Simulation summary

titanium niobium silicide TiNbSi4 in F222, (1 1 0) surface, 8.3 Å slab by DFT-PBEsol -> density of states N(E) averaged over approximately EF ± 0.2 eV 0.474 states/eV per atom
germanium nitride in I-43d, oxygen on the nitrogen site, O doping level: 12.5% by DFT-PBEsol -> computed maximum bandgap in the neighbourhood of the Fermi energy 0.839 eV, computed highest occupied to lowest unoccupied eigenvalue gap 0.000 eV